First-principles data

sapphire (Al$_2$O$_3$), V$_{\mathrm{O}}$-H$_{\mathrm{i}}$ associate, charge state -1, C1 symmetry by PBEsol at r2SCAN's lattice -> d$_{min}$(H–Al) at the defect 1.562 angstrom